Within PBEsol, a neutral Ge vacancy in TaGe2 (P3212) (27-atom cell) is found to have a near-Fermi-level density of states (DOS, window half-width ≈ 0.4 eV) of 0.333 states/eV per atom.